DFT results

When a surface Co atom (bonded to 9 Co, and to Mo of the adsorbate; 0.1 Å below the adsorbate-free surface's top heavy atom) beside the adsorbed product of the step MoO2Cl* → MoO2* + Cl* (earlier: MoO2Cl2 dissociates at its bond to Cl) on adsorbate-free Co(0001) (adsorption density 1.19 nm⁻²) is calculated with RPBE ΔSCF on r2SCAN+rVV10 geometries (remark: its lab check passed, but had no case like this; its calibration, in a metal, may not carry over; the product may have lower forms; about the mean of a spin-split line), the core-level Co 2p3/2 binding energy (from the Fermi level, calibrated to one measured line) is 778.40 eV.